{"formula": "Cu1 Ru2 W1", "sg": "P4/mmm", "case": "on the lattice of WPt2Cu", "xc": "mBEEF", "density of states within about 0.2 eV of the Fermi energy [states/eV per atom]": 1.211}
{"formula": "Nb3Mo4Cu", "sg": "I4/mmm", "xc": "HSE", "density of states within about 0.2 eV of the Fermi energy [states/eV per atom]": 0.735, "shear modulus (VRH average) [GPa]": 50.43, "E_VRH [GPa]": 140.6, "C11 [GPa]": 298.2, "C12 [GPa]": 194.9, "C13 [GPa]": 171.1}
{"formula": "CaNiGeH", "sg": "P4/nmm", "xc": "DFT-LDA", "density of states within about 0.2 eV of the Fermi energy [states/eV per atom]": 0.348}
{"formula": "Co2 Ge2 Pb1", "sg": "P-3m1", "xc": "HISS", "density of states within about 0.2 eV of the Fermi energy [states/eV per atom]": 0.374}
{"formula": "Pd1 Ta2", "sg": "I4/mcm", "case": "on the lattice of Ta2Ni", "xc": "optB86b-vdW", "density of states within about 0.2 eV of the Fermi energy [states/eV per atom]": 0.925}
{"formula": "Au2 Ge1 Se2 Te1", "sg": "Imm2", "xc": "GGA-PBEsol", "density of states within about 0.2 eV of the Fermi energy [states/eV per atom]": 0.200}
{"formula": "B4 Ta2 Ti1", "sg": "Immm", "xc": "GGA-PBEsol", "density of states within about 0.2 eV of the Fermi energy [states/eV per atom]": 0.183, "shear modulus (VRH average) [GPa]": 237.9, "E_VRH [GPa]": 559.9, "ν_VRH": 0.177, "polycrystalline longitudinal elastic wave velocity vl [km/s]": 7.493, "transverse acoustic velocity vT in polycrystalline form [km/s]": 4.695}
{"formula": "Ga1 Ni3", "sg": "Pm-3m", "xc": "AM05", "density of states within about 0.2 eV of the Fermi energy [states/eV per atom]": 0.987, "⟨vF⟩ [10⁵ m/s]": 2.295, "spin polarisation of the electronic states near the Fermi level [%]": -36.19, "maximum local spin moment [μ_B]": 0.250}